Computed values

bare RuAl(110), surface Ru atom (bonded to 6 Al and 4 Ru, and to C and Pt of the adsorbate; 0.2 Å above the adsorbate-free surface's top heavy atom) beside reacted Pt(MeCp)Me3 (split into C8H12Pt (on Al and Ru), CH3 (on Al and Ru) and H (on Ru)), coverage 1.00 per nm² | r2SCAN ΔSCF on r2SCAN+rVV10 geometries (remark: its lab check passed, but had no case like this; other products may be lower) | ruthenium 3d5/2 core-electron binding energy shift (ΔCEBE) from the same level in the substrate 0.33 eV | initial-state Ru 3d5/2 chemical shift referenced to the substrate signal 0.42 eV | final-state contribution to the Ru 3d5/2 core-level shift relative to the substrate peak -0.09 eV